Q: What does PET-OMAD-S (machine-learned potential) give for Al6As3P2Sb [Cm, No. 8] (remark: without LO-TO splitting)?
A: The highest Γ-point phonon frequency is 418 cm-1.

Task: estimate the PBE+D3(BJ) result for zirconium disulfide [P-3m1, No. 164].
Answer: cell volume per atom 21.8 Å³ per atom